DFT results

We ran GGA-PBEsol on neutral Cu_Rh in Cu4AuRh (F-43m) (24-atom supercell, referenced to the pure elements) and found that its energy of formation is 0.1 eV.
We ran r²SCAN on a neutral Bi interstitial in Bi3O4Br (P4/mmm) (32-atom cell, from the pure elements) and found that its energy of formation is 5.6 eV.
We ran SOGGA on neutral V_Hf in NiMoTiHf (F-43m) (32-atom supercell, referenced to the pure elements) (remark: doubtful: it includes the strain energy of another functional's geometry) and found that its energy of formation is 4.4 eV.
We ran HSE on neutral Al_Zn in Al2ZnCu3 (Imma) (24-atom supercell, referenced to the pure elements) (remark: doubtful: it includes the strain energy of another functional's geometry) and found that its energy of formation is 0.2 eV.
When a neutral La vacancy in La3Ru2 (R-3c) (30-atom cell, La-rich) is calculated with HSE (remark: doubtful: it includes the strain energy of another functional's geometry), the energy of formation is 2.8 eV.
When neutral V_Ni in NiCeSb2 (P4/nmm) (32-atom supercell, referenced to the pure elements) is calculated with PET-OMat-S (machine-learned potential), the energy of formation is 0.3 eV.
When neutral V_Zn (next to 4 S) in Zn3CdS3Se (P3m1) (32-atom supercell, referenced to the pure elements) is calculated with DFT-LDA (remark: doubtful: it includes the strain energy of another functional's geometry), the energy of formation is 4.0 eV.
When neutral N_i in Ir2SrSi2 (I4/mmm) (25-atom supercell, referenced to the pure elements) is calculated with GGA-PBEsol, the energy of formation is -1.4 eV.
We ran HSE on neutral Ar_i in ZnCu2GeS2Se2 (Fmm2) (40-atom supercell, referenced to the pure elements) (remark: doubtful: it includes the strain energy of another functional's geometry) and found that its energy of formation is 3.9 eV.
We ran r²SCAN on neutral V_Sr (3-fold site) in Bi5PtSr8 (I-4) (28-atom supercell, referenced to the pure elements) (remark: doubtful: a reported test of magnetic order or of stability may not show what is said of it) and found that its energy of formation is 2.7 eV.
We ran AM05 on neutral Ca_i in alpha-CaB2H8 (Fddd) (44-atom supercell, referenced to the pure elements) (remark: doubtful: it includes the strain energy of another functional's geometry) and found that its energy of formation is 1.2 eV.
We ran HSE on neutral Cd_i in CdFrCl3 (Pm-3m) (40-atom supercell, referenced to the pure elements) (remark: doubtful: it includes the strain energy of another functional's geometry) and found that its energy of formation is 3.7 eV.
When neutral Fe_Pt (site 1 of 2) in Pt3Fe (I4/mmm) (32-atom cell, Fe-rich growth conditions) is calculated with PET-OMat-S (machine-learned potential), the energy of formation is -0.7 eV.
When neutral V_N in Ti3ZrN (Pm-3m) (35-atom supercell, referenced to the pure elements) is calculated with HSE (remark: doubtful: it includes the strain energy of another functional's geometry), the energy of formation is 3.6 eV.
We ran GGA-PBEsol on a neutral Nb vacancy (site 3 of 3) in TaNbCN (P3m1) (48-atom cell, from the pure elements) and found that its energy of formation is 4.1 eV.
When a neutral Fe vacancy (next to 2 Co and 6 Fe) in Fe8Co (I4/mmm) (27-atom cell, Fe-rich) is calculated with MACE-MPA-0 (machine-learned potential), the energy of formation is 2.1 eV.